Calculated properties

BaLaNiRuO$_{6}$ (I-4), (100) surface, film 5.5 angstroms in thickness / r2SCAN+rVV10 (remark: doubtful: the run may have ended in a false, metastable or unconverged electronic or spin state) / electron affinity 4.13 eV
La$_{4}$Cu$_{4}$O$_{4}$SSe$_{3}$ (P4mm), neutral vacant Cu site, 32 atoms per supercell / hybrid DFT (HSE06) / calculated widest gap near the Fermi level 2.735 eV / calculated gap between filled and empty levels 0.000 eV
TiTaB$_{3}$ (Cmcm), neutral vacant Ta site, 50 atoms per supercell / r2SCAN+SOC / density of states within about 0.4 eV of the Fermi level 0.205 states/eV per atom
WMoGe4 (P4/mmm), (110) surface, 11.7 Å film / hybrid DFT (HSE06) (remark: doubtful: it includes the strain energy of another functional's geometry) / surface energy 2.08 J/m2
La$_{2}$Zn$_{3}$Ge (Pmm2), Hg substituting for Zn (next to 2 Ge and 1 Zn), on 1 of 12 sublattice sites / DFT (LDA) (remark: doubtful: it includes the strain energy of another functional's geometry) / substitution energy -0.13 eV
Pt5S3Se6Te (P3m1), neutral S interstitial, 45-atom cell / HSE06+D3(BJ) / density of states within about 0.4 eV of the Fermi level 0.166 states/eV per atom
rock-salt chromium nitride (Fm-3m) / PBEsol+DMFT (remark: not the ground state) / largest lasting moment of a d shell in the paramagnet 2.650 μB / largest instantaneous moment of a d shell 2.904 μB
Fe3Al2 (Fdd2), (010) surface, 12.3 Å film / DFT (r2SCAN) (remark: doubtful: it includes the strain energy of another functional's geometry) / surface energy 1.90 J/m2
CaCo2SiGe (I4mm), neutral N interstitial, 25-atom cell, from the pure elements / DFT (LDA) (remark: doubtful: it includes the strain energy of another functional's geometry) / defect formation energy -0.84 eV
Ti$_{5}$NbZn$_{6}$ (Immm) / MACE-MPA-0 (machine-learned potential) (remark: without LO-TO splitting) / top optical phonon 244 cm-1
SrPt2Zn3 (P6/mmm), neutral Sr interstitial, 36-atom cell / DFT (r2SCAN) / density of states within about 0.4 eV of the Fermi level 0.388 states/eV per atom
HfPdCu, (110) thin film, ≈7 Å thick, Cu → Mn substitution at the outermost Cu sites / hybrid DFT (HSE06) / calculated band gap 0.00 eV
HfRu$_{2}$Si$_{2}$ (I4/mmm), Ga substituting for Si, on 1 of 10 sublattice sites / hybrid DFT (HSE06) / substitution energy 1.46 eV
FeSb$_{2}$O$_{6}$ (P4$_{2}$/mnm) / DFT (r2SCAN) / density of states within about 0.4 eV of the Fermi level 0.147 states/eV per atom / spin polarisation near the Fermi level -81.98 % / largest spin moment on one atom 3.667 μB
Ta2Pd (P4/nmm) / DFT (r2SCAN) / volume 16.9 Å³/atom
RbGaPH (P3m1), (11-20) surface, film 5.9 angstroms in thickness / r2SCAN+D3(BJ) / ionization energy 3.69 eV